{"compound": "CV2", "space_group": "P-3m1", "method": "HSE06", "remark": "without LO-TO splitting", "top optical phonon [cm-1]": 703}
{"compound": "ordered Cd₀.₇₅Hg₀.₂₅Se", "space_group": "R3m", "method": "HSE06", "volume [Å³/atom]": 29.1}
{"compound": "Rb₄I₃BrF₄", "space_group": "Amm2", "system": "+1% uniaxial strain along [001]", "method": "SCAN+rVV10", "calculated band gap [eV]": 1.76}
{"compound": "AgIn2", "space_group": "P63/mmc", "method": "HSE06", "density of states within about 0.2 eV of the Fermi level [states/eV per atom]": 0.246}
{"compound": "MgCuZn2", "space_group": "I4/mmm", "method": "GGA-PBEsol", "bulk modulus [GPa]": 86}
{"compound": "In₇As₄Sb₃", "space_group": "R3m", "method": "GGA-PBEsol", "bulk modulus [GPa]": 49}
{"compound": "Al₃InN₂PAs", "space_group": "P1", "method": "LDA", "volume [Å³/atom]": 15.8}
{"compound": "SrTiPt", "space_group": "P4/nmm", "method": "GGA-PBEsol", "phonon-limited resistivity at 300 K [μΩ cm]": 29.8}
{"compound": "TiIrZnAl", "space_group": "F4̄3m", "method": "rVV10", "lowest optical phonon at the zone centre (negative if imaginary) [cm⁻¹]": 120.5}
{"compound": "Mg3Cu4S5Se2", "space_group": "R3m", "method": "MACE-MPA-0 (machine-learned potential)", "bulk modulus [GPa]": 56}
{"compound": "Ti4Bi2Sb5As", "space_group": "Amm2", "method": "HSE06", "energy of formation [eV/atom]": -0.40}
{"compound": "ZrSeS", "space_group": "Cm", "method": "r2SCAN+rVV10", "energy of mixing from ZrS2 and ZrSe2 in the P63mc structure [meV/atom]": 3.987}